{"compound": "CoAg2Cu", "space_group": "P4/mmm, no. 123", "method": "EAM (force field)", "shear modulus (VRH average) [GPa]": 43.16, "modulus of elasticity (Hill average) [GPa]": 117.0, "C11 [GPa]": 206.3, "C12 [GPa]": 81.14, "C13 [GPa]": 120.3, "C33 [GPa]": 158.3}
{"compound": "Mg3ZnPb2S4Se2", "space_group": "P1", "method": "r²SCAN", "conduction-band effective mass [mₑ]": 0.60}
{"compound": "K2PbCl4", "space_group": "C2/m, no. 12", "system": "-1.6% (001) biaxial strain", "method": "r²SCAN", "elastic strain energy [meV per atom]": 1.817, "mean in-plane normal stress in the tension-positive convention [GPa]": -0.480}
{"compound": "Co5Pd3", "space_group": "R3m, no. 160", "system": "at a pressure of 5 GPa", "method": "GGA-PBEsol", "magnetization M [Bohr magnetons per atom]": 1.2}
{"compound": "Mn2Ga5", "space_group": "P4/mbm, no. 127", "system": "+3.6% biaxial strain parallel to (110), zero out-of-plane strain", "method": "HSE", "calculated band gap [eV]": 0.0}
{"compound": "CsVSe2", "space_group": "C2/c", "system": "no spin", "method": "r²SCAN", "remark": "doubtful: it includes the strain energy of another functional's geometry", "energy relative to the ferromagnetically initialized configuration [meV per V atom]": -41.62}
{"compound": "Pt2NiAl3", "space_group": "P4/mmm, no. 123", "method": "optPBE-vdW", "reflectance at 589 nm [%]": 47.55, "real refractive index (589 nm)": 2.787, "589 nm extinction coefficient": 2.629, "real refractive index (193 nm)": 1.929, "193 nm extinction coefficient": 1.901}
{"compound": "Rh", "space_group": "R-3m", "system": "at 6 GPa", "method": "r²SCAN", "dilatation ΔV/V [%]": -2.010}
{"compound": "MoWCoNi2Si4", "space_group": "C2, no. 5", "system": "C2-ordered, unlike-pair fraction 100%", "method": "GGA-PBEsol", "formation enthalpy [eV per atom]": -0.2}
{"compound": "C8H18N2Te4", "space_group": "C2/m, no. 12", "method": "ωB97X", "calculated min. direct gap [eV]": 5.402}
{"compound": "CrFeIr2", "space_group": "Pmmm, no. 47", "system": "+3% (001) biaxial strain", "method": "PBEsol+SOC", "remark": "doubtful", "DOS within ~0.2 eV of E_F [states/eV per atom]": 1.097, "largest local spin magnetic moment μ_spin [Bohr magnetons]": 2.460, "maximum on-site orbital magnetic moment (absolute value) [Bohr magnetons]": 0.108}
{"compound": "CaNbNO2", "space_group": "I4/mcm", "method": "HSE", "remark": "doubtful: it includes the strain energy of another functional's geometry", "formation enthalpy [eV per atom]": -2.4}